First-principles data

HSE06 gives N on B's site next to interstitial H in h-BN in P63/mmc (at the measured lattice, charge -2, spin 1/2, about C1 symmetry, nucleus: B with 3 N at 1.43 to 1.44 Å, 2.39 Å from the atom with the most spin) a boron-11 quadrupole coupling constant (QCC) of 4.08 MHz, a η of 0.13, an integrated spin magnetization in the atom's Voronoi volume of 0.023 electrons, a spin-up minus spin-down s occupation in the atom's PAW sphere of 0.006 electrons and a site-projected net spin of p character (PAW sphere) of 0.014 electrons.

r2SCAN on HSE06 geometries predicts that substitutional B on the Al site next to substitutional B on the Al site in wurtzite aluminum nitride (charge -1, spin 1/2, about C1 symmetry, nucleus: B with 4 N at 1.52 to 1.72 Å, part of the defect, 3.79 Å from the atom with the most spin) (remark: this charge is never the stable one) has a boron-11 quadrupole coupling constant (QCC) of -1.40 MHz and an integrated spin magnetization in the atom's Voronoi volume of 0.000 electrons.

r2SCAN on HSE06 geometries gives substitutional B on the Ge site next to F at an interstitial site in zincblende Si₀.₅Ge₀.₅ in No. 216 (an ordered alloy, charge -1, spin 1/2, about Cs symmetry, nucleus: B with 4 Si at 2.02 to 2.09 Å, part of the defect, 4.92 Å from the atom with the most spin) (remark: this charge is never the stable one; probably depends on the cell's size) a boron-11 quadrupole coupling constant (QCC) of -0.41 MHz and an integrated spin magnetization in the atom's Voronoi volume of 0.001 electrons.